Computed values

| Compound | Space group | System | Functional | Remark | Result | observed |
|---|---|---|---|---|---|---|
| HFeSe2 (010) | No. 58 | 8.9 Å thick | LDA | doubtful: it includes the strain energy of another functional's geometry | surface energy 0.9 J/m2 | - |
| InAl2F9 | No. 164 | - | PET-MAD-S 1.6 (machine-learned potential) | doubtful: the cell and its end members may not have kept one structure | energy of mixing from AlF3 and InF3 in the Pm-3m structure 14.67 meV/atom | - |
| GeSiO4 (010) | No. 7 | 10.2 Å thick | PBEsol | - | ionization energy 8.0 eV | - |
| PdPtGeSi (100) | No. 31 | 3.6 Å thick | PW91 | doubtful: it includes the strain energy of another functional's geometry | surface energy 0.9 J/m2 | - |
| PbSn | Pmma | (100) surface, 7.1 Å film | PBE+SOC | - | density of states within about 0.2 eV of the Fermi level 0.486 states/eV per atom | - |
| Heusler InCo2Fe (110) | No. 225 | 4.2 Å thick | PW91 | - | density of states within about 0.2 eV of the Fermi level 1.222 states/eV per atom; spin polarisation near the Fermi level -57.16 %; largest spin moment on one atom 2.736 μB | - |
| wurtzite AlAs (11-20) | - | 8.0 Å thick | HSE06 | - | theoretical smallest direct gap 2.350 eV | bulk AlAs (zinc blende, F-43m): smallest direct gap = 3.03 eV (300 K) |
| lacunar spinel Ta4GaSe8 (001) | - | 10.3 Å thick | PBE | - | density of states within about 0.2 eV of the Fermi level 0.357 states/eV per atom | - |